Simulation summary

crystal	space group	case	method	result
hexagonal Ge2SiC	P-6m2	-	rev-vdW-DF2	a 3.689 Å; unit cell dimension c 7.503 Å; ρ 3.481 g/cm3; mean nearest-neighbour distance 2.130 Å; minimum first-shell coordination distance d_min of Si 2.130 Å; first-shell Si bond distance (max.) 2.130 Å
orthorhombic Co2NiPt2CuAl6	Pmm2	uniaxial strain ∥ [001]: +2.4%	MACE-MPA-0 (machine-learned potential)	mean atomic volume 13.0 Å³ per atom